Computed values

According to PBEsol, Si: silicon with 2 C and 1 H added, and 2 Si removed, in charge state +1, structure a439a8 has an energy referenced to the starting point of 0.38 eV.